{"formula": "Ca₃N₂(10-10) slab", "sg": "R-3c, no. 167", "case": "5.3-Å-thick slab", "xc": "TASK", "ionization energy [eV]": 1.77}
{"formula": "Pb₂HgSr₄(0001) slab", "sg": "R-3m, no. 166", "case": "9.2-Å-thick slab", "xc": "r²SCAN", "ionization energy [eV]": 2.63}
{"formula": "Sc4C2SSe", "sg": "P-6m2", "case": "(11-20) surface, 6.9 Å film", "xc": "HISS+SOC", "remark": "doubtful: this k-mesh is coarse for a metal", "ionization energy [eV]": 4.77}
{"formula": "SnHf₂S₆", "sg": "P-31m, no. 162", "case": "2D sheet, N = 3 layers", "xc": "HSE12s", "ionization energy [eV]": 7.35}
{"formula": "AgZn2GaO4", "sg": "I-42m", "case": "(100) surface, 12.0 Å film", "xc": "r²SCAN", "ionization energy [eV]": 6.97}
{"formula": "RuTl₂Cl₂Br₄(110) slab", "sg": "C2/m, no. 12", "case": "11.3-Å-thick slab", "xc": "r²SCAN", "ionization energy [eV]": 6.11}
{"formula": "Zn₂Cs₂STe₂(010) slab", "sg": "C2/m, no. 12", "case": "11.0-Å-thick slab", "xc": "r²SCAN", "ionization energy [eV]": 4.57}
{"formula": "MgHfO3", "sg": "R-3", "case": "(10-11) surface, 8.7 Å film", "xc": "HSE", "ionization energy [eV]": 7.37}
{"formula": "AlScCl₆", "sg": "R3, no. 146", "case": "2D sheet, 1L", "xc": "HSE", "ionization energy [eV]": 8.97}
{"formula": "ordered Ge₀.₄Si₀.₆(100) slab", "sg": "C2/c, no. 15", "case": "8.7 Å layer with hydrogen surface passivation", "xc": "r²SCAN", "ionization energy [eV]": 5.17}
{"formula": "Be2Y2SiO7", "sg": "P-421m", "case": "(100) surface, 7.3 Å film", "xc": "HSE", "ionization energy [eV]": 6.73}
{"formula": "Ge₂PtS₂Te₂", "sg": "C2/m, no. 12", "case": "2D sheet, N = 3 layers", "xc": "LDA", "ionization energy [eV]": 5.65}
{"formula": "Rb2Na3Br5", "sg": "C2/m", "case": "(010) surface, 6.7 Å film", "xc": "HSE12s", "ionization energy [eV]": 6.28}
{"formula": "scheelite-type RbO₄I(001) slab", "case": "6.5-Å-thick slab", "xc": "GGA-PBEsol", "ionization energy [eV]": 7.51}
{"formula": "WCa₂O₅(001) slab", "sg": "C2, no. 5", "case": "5.4-Å-thick slab", "xc": "r²SCAN", "ionization energy [eV]": 5.35}
{"formula": "Cs₃F₂Cl(10-10) slab", "sg": "P-3m1, no. 164", "case": "11.4-Å-thick slab", "xc": "r2SCAN+rVV10", "ionization energy [eV]": 5.61}